First-principles data

ordered HgS₀.₈₇₅Se₀.₁₂₅ [No. 156] by GGA-PBEsol => polycrystalline shear modulus in the Voigt-Reuss-Hill approximation 15.44 GPa, VRH-averaged elastic modulus E 42.59 GPa, C11 80.87 GPa, C12 51.91 GPa, C13 42.82 GPa, C33 91.69 GPa